Calculated properties

Compound	Symmetry	Case	Method	Frequency of the lowest Γ-point optical mode (negative values denote imaginary frequencies) [cm-1]
double perovskite Ba2ScTaO6	Fm-3m	-	PBEsol	84.73
SrAgO2	C2/m	+1.2% uniaxial strain along [001]	PBEsol	65.76
Cd2AsCl	I-42d	-	PBEsol	29.40
KMg4As3	R-3m	-	HSE06	67.31